Simulation summary

CrP2O8 (space group C2/c) / r2SCAN / bulk modulus divided by modulus of rigidity: 1.01 / longitudinal sound velocity: 5.54 km/s / speed of sound (transverse waves): 3.62 km/s / Debye sound velocity vD: 3.97 km/s / Debye temperature TD: 505 K / amorphous limit of the lattice thermal conductivity: 1.3 W/mK
denningite-type MnTe2O5 / r2SCAN+U / Vzz at the Te nucleus: -51.2 ×10²¹ V/m² / EFG asymmetry (Te): 0.55
HgInVCl6 (space group C2) / r2SCAN+U+rVV10 / magnitude of the V spin magnetic moment with spin-orbit coupling: 1.76 μB
RbTlFeBr4 (space group P21) / r2SCAN+U+rVV10 / paramagnetic Curie temperature θp: -4.9 K
MgIr3P2 (space group C2/m) / r2SCAN / Ir–P nearest-neighbor distance: 2.22 Å / Mg–Ir nearest-neighbor distance: 2.74 Å
Ca2MgPt4Sn3 (space group P-4m2) / r2SCAN / ρλ figure of merit along the worst transport axis: 27.2 ×10⁻¹⁶ Ω m²
LiBiAs2O7 (space group C2) / r2SCAN shifted to the HSE06 gap / principal refractive index at 589 nm (axis inclined 13° to c): 1.94 / b-axis refractive index at 589 nm: 1.96 / refractive index at 589 nm for light polarized at 22° to a: 1.98
Gd3(BO3)2F3 (space group C2/c) / r2SCAN / atomic volume: 11.6 A^3/atom